First-principles data

formula	space group	case	method	result
ZrTiN	Pmn21	O-for-N substitution, 1 in 8	r²SCAN	a-axis lattice constant 3.165 Å; cell parameter along the b axis 5.249 Å; lattice parameter c 5.132 Å; avg. dopant–NN distance (6 neighbors) 2.198 Å; ΔV_atom/V_atom -0.249 %
Sr5Zn6	Cmmm	neutral Zn vacancy defect (site 3 of 3), 33-atom cell, Sr-rich	r²SCAN	defect formation enthalpy ΔHf 0.40 eV
Mg4Rh2Ag3	P-3m1	(0001)-oriented surface, 8.4 Å film	r²SCAN	average nearest-neighbor distance ⟨dNN⟩ 2.687 Å; film thickness (nucleus to nucleus) 7.072 Å; min. internuclear distance 2.666 Å
PtCu4	I4/mmm	(110)-oriented surface, 7.7 Å film	HSE	WF 4.74 eV
HfIrAl2	Cmcm	(010) surface, 4.8 Å film	rev-vdW-DF2	WF 4.42 eV
ordered Zr0.5Ti0.5Te2	P2/m	neutral Ti vacancy defect, 48-atom cell, from the pure elements	rVV10	defect formation enthalpy ΔHf 3.23 eV
BeP2	C2/c	(001)-oriented surface, 7.5 Å film	HSE	E_vac − E_CBM 3.50 eV
Ta2Nb5	C2/m	neutral Ta vacancy defect, 28-atom cell, Nb-rich	SevenNet-l3i5 (machine-learned potential)	defect formation enthalpy ΔHf 2.72 eV
SrCu2As2	P4/nmm	(100) surface, 6.4 Å film	r²SCAN	WF 4.11 eV
Ca4Zn3In	I4/mmm	-	DFT-LDA	calculated bandgap 0.00 eV
AsSe	Fm-3m	-	HISS	DOS within ~0.4 eV of EF 0.467 states/eV per atom
NbWS3Se	P3m1	-	r²SCAN	DOS within ~0.4 eV of EF 0.371 states/eV per atom
ZrCu6Ga6	C2/m	neutral Ga vacancy (site 3 of 3), 26-atom cell, from the pure elements	r²SCAN	defect formation enthalpy ΔHf 1.63 eV
WTiO4	I41md	(110) surface, 4.7 Å film	r²SCAN	average nearest-neighbor distance ⟨dNN⟩ 1.865 Å; film thickness (nucleus to nucleus) 4.925 Å; min. internuclear distance 1.837 Å
MoNiP	Pnma	Cr-for-Mo substitution, 1 in 8	GGA-PBEsol	substitution energy 0.18 eV
ordered Mg0.5Hg0.5Se	P21/m	-	r²SCAN+D4	calculated widest DOS gap near the Fermi level EF 0.981 eV; calculated highest occupied to lowest unoccupied eigenvalue gap 0.981 eV